otherwise H-covered Si(001)-2×1 with rebonded SB steps, reaction Si2H6(g) → Si2H5* + H* (dissociative adsorption) at two neighbouring rebonded atoms at a step's foot (bare Si and bare Si), 4.73 nm² cell by rev-vdW-DF2//r2SCAN+rVV10 (remark: not checked against measurements) => E_ads before reaction (negative = bound) -0.46 eV, reaction energy ΔE, separated reactants → product -2.58 eV
α-cristobalite SiO2(101) with 4.9 single silanols per nm², reaction O-Mg(C5H5)* + NH3 → O-Mg(NH2)* + CpH (co-reactant's ligand exchange; following O-H* + MgCp2 → O-Mg(C5H5)* + CpH; the grafted Mg is bonded to one O and one OH of the surface), 1.63 nm² cell by RPBE//r2SCAN+rVV10 (remark: not checked against measurements) => E_ads before reaction (negative = bound) -0.61 eV, reaction energy at the most stable site found, from separated reactants to separated products 0.74 eV